HSE06 ΔSCF on r²SCAN geometries gives an In atom (with a share of the trapped electrons; neighbours O at 2.10, 2.17 and 2.24 Å; nearest metal In at 2.78 Å; 3.39 Å from the defect) at an O vacancy holding one H (charge -1; as H on metal; the missing O was bonded to 3 In; nearest metals In at 1.9 Å, In at 2.0 Å, In at 3.4 Å, In at 3.5 Å and Zn at 3.5 Å) in amorphous In-Zn-O with In:Zn = 5:1 (remark: not checked against measurements; a learned potential made the glass; it may ionize in a larger cell; metals trap two of the electrons, and in HSE06 such forms are almost never as stable as charge +1; without the cell's charged background, about 0.2 eV higher per unit of positive charge) a core-electron binding energy shift ΔCEBE of In 3d from the In mean in the defect-free film of -0.29 eV.
PBEsol on rescaled r²SCAN geometries predicts that interstitial C in RuO2 (space group P42/mnm) (another low site, C next to 3 O, host Ru displaced off the lattice sites, 1.12 Å from the nearest ideal Ru site) (remark: not checked against measurements; run without spin, though r2SCAN would give the crystal moments) has an E − E$_{ref}$ (no ZPE, ref. = most stable site in r2SCAN, with C adjacent to 4 O) of -0.02 eV.
RPBE predicts that Cl diffusion along the coincidence interface of Mo(110) with Ta-terminated WC-type TaN(0001) (matched at 15:14 surface cells, rotated by 0.4°, TaN strained by 1.4% and -0.7%) (remark: the same calculation in r2SCAN missed its lab check; an idealized interface) has a segregation energy from the Mo lattice interior, most stable bulk site as reference (negative = stable segregation) of -0.43 eV.
DFT-PBEsol gives an α-In$_{2}$Se$_{3}$-type monolayer of In$_{2}$Se$_{2}$Te (Se-In-Se-In-Te from the bottom) (the polar form is the one with its fourfold metal below, in a form with sixfold metals and the middle anion centred (AbCaB), on the polar form's lattice) (remark: not checked against measurements; rough, as the gap is nearly or fully closed; the gap closes away from the polar form, so it's sensitive to the k-mesh) a total energy minus that of the polar structure of 153.15 meV per 5-atom cell.
r²SCAN on HSE06 geometries gives the Mg$_{\mathrm{B}}$-H$_{\mathrm{i}}$ complex in h-BN (at the measured lattice, charge -1, spin 1/2, about Cs symmetry, nucleus: N with 1 H at 1.02 Å, 2 B at 1.44 Å and 1 Mg at 2.17 Å, 3.69 Å from the atom with the most spin) (remark: this charge is never the stable one) a C$_{Q}$(¹⁴N) of -1.59 MHz and an atomic spin population (Voronoi partitioning) of 0.029 electrons.
rev-vdW-DF2 predicts that the band of the Ta-Cl stretch of Cl bonded to Ta (one mode per cell) at the reacting site after the step TaCl5 → TaCl4* + Cl* on bare Ru(0001) (1.0 nm² cell) (remark: not checked against measurements; the product may have lower forms) has a per-cell infrared absorption intensity for light polarized normal to the surface of 16 km/mol.
r²SCAN+rVV10 on rev-vdW-DF2 geometries gives an ordered monolayer of the aminosilane C10H17NSi (O-H* + R-SiMe2(NMe2) → O-SiMe2R* + HNMe2, R = phenyl) on α-Al$_{2}$O$_{3}$(1$\bar{1}$02), hydroxylated with 4.1 singly coordinated (terminal) OH and 4.1 bridging OH per nm² (2.05 molecules per nm², 1 per cell) (remark: this kind of calculation missed its lab check; such changes were mostly too negative) a work function change upon coating (vacuum level shift, no band bending) of 0.04 eV.
HSE06 ΔSCF on r²SCAN+rVV10 geometries gives a Si atom (in C2H7O2Si; bonded to 2 O and C, and to O of the surface) of the adsorbed product of the step O-SiMe(OMe)2* + H2O → O-SiMe(OH)(OMe)* + MeOH (earlier: SiMe(OMe)3 binds at O-H and loses OMe as MeOH) on amorphous SiO2 with 4.1 OH per nm² (coverage 0.69 per nm²) (remark: not checked against measurements; one small patch, and a learned potential made the glass; the surface is metastable, as it has a lower form; the product may have lower forms) a core-level Si 2p3/2 binding-energy shift (relative to Si bonded to 3 O and C in gaseous SiMe(OMe)3) of 0.53 eV.
LAK on r²SCAN geometries predicts that an O atom (bonded to 1 In and 2 Zn; to 4 Zn without the defect; 1.76 Å from the defect) at an O vacancy (charge +2; the missing O was bonded to 2 In and 2 Zn; nearest metals In at 2.2 Å, Zn at 2.2 Å, In at 2.4 Å, Zn at 2.5 Å and Zn at 3.2 Å) in amorphous In-Zn oxide (In:Zn = 1:5) (remark: such values missed their lab check; a learned potential made the glass; the structure isn't a minimum in HSE06; the sign means little, as η is near 1) has a ¹⁷O quadrupolar coupling constant C_Q of 2.89 MHz.
LC-ωPBE-D3(BJ)/SMD//B3LYP-D4 gives the NH$_{3}$-assisted hydrolysis of the Si-H bond of Si(OSiH$_{3}$)$_{2}$(SiH$_{3}$)-H in aqueous solution (cluster model of silicon's native oxide) (3 further explicit waters, etchant at 1 mol/L, associative path) (remark: this method missed its lab check; the change with temperature is unreliable) a log₁₀(k$_{TST}$/s⁻¹) per bond (80 °C, [etchant] = 1 M) of 1.8.
r²SCAN on HSE06 geometries gives Be on Al's site next to Ti on Al's site in wurtzite AlN (space group P63mc) (charge -1, spin 1/2, about Cs symmetry) a total net spin on aluminum atoms of 0.07 electrons, a total net spin on beryllium atoms of 0.00 electrons, a total net spin on nitrogen atoms of 0.08 electrons and a total net spin on titanium atoms of 0.85 electrons.
r²SCAN with half a core hole gives an O atom (neighbours Ga at 1.83 Å (which has 4 O), Ga at 1.87 Å (5 O), Ga at 1.88 Å (4 O)) in amorphous Ga-Zn oxide (Ga:Zn = 5:1) (defect-free, quenched sample 4, 1 eV broadening, energy scale calibrated to ZnO's measured peak) (remark: not checked against measurements; a learned potential made the glass) a X-ray absorption cross section at the single peak of the oxygen K edge of 1.61 Mb.
r²SCAN with half a core hole predicts that the mean spectrum of 8 random O atoms in amorphous mixed oxide of indium, gallium and zinc in the atomic proportions 3:2:1 (defect-free, quenched sample 7, 1 eV broadening, energy scale calibrated to ZnO's measured peak) (remark: not checked against measurements; a learned potential made the glass) has an O K-edge absorption cross section at the 1st of 2 peaks of 0.92 Mb and an O K-edge XAS peak cross-section (peak 2 of 2) of 0.88 Mb.
ωB97X-D3(BJ) gives the post-reaction complex for the gas-phase ligand metathesis ZrCl$_{4}$ + Ga(CH$_{3}$)$_{3}$ → Zr(CH$_{3}$)Cl$_{3}$ + Ga(CH$_{3}$)$_{2}$Cl (singlet) a Ga–Cl separation for the bond created by the reaction of 2.36 Å and a gallium-chlorine bond order from Mayer analysis for the bond that the reaction forms of 0.51.
DD-PBE0 on HSE06 geometries gives the Ag$_{\mathrm{Si}}$ defect in 4H-SiC (space group P6$_{3}$mc) (4H polytype, charge -2, spin 1/2, on the hexagonal site of Si, about C1 symmetry, nucleus: Ag with 4 C at 2.14 to 2.16 Å, part of the defect, 2.15 Å from the atom with the most spin) an atomic spin population (Voronoi partitioning) of 0.196 electrons.
hybrid DFT (HSE06) predicts that the Ir$_{\mathrm{Sn}}$ defect in rutile SnO$_{2}$ (space group P4$_{2}$/mnm) (charge +1, spin 1, about D2h symmetry, nucleus: O with 1 Ir at 1.94 Å and 2 Sn at 2.15 Å, 1.94 Å from the atom with the most spin, mean of 2 alike) has a spin-up minus spin-down p occupation in the atom's PAW sphere of 0.112 electrons.